Calculated properties

- molybdenite (MoS2) (P6_3/mmc), Ti-F pair (Ti_Mo–F_S), 2H polytype, at the measured lattice, charge -1: r2SCAN meta-GGA mean Bader charge on 2 S atoms at 3.4 Å from the defect centre -0.65 e, mean Bader charge on 2 Mo atoms at 4.0 Å from the defect centre 1.24 e, mean Bader charge on 2 S atoms at 4.1 Å from the defect centre -0.65 e
- Ge-I, S-B pair (S_Ge–B_Ge), at the measured lattice, charge +1, atom: S with 3 Ge at 2.43 Å and 1 B at 3.10 Å, part of the defect: r2SCAN meta-GGA net Bader charge on S in the ground state -0.75 e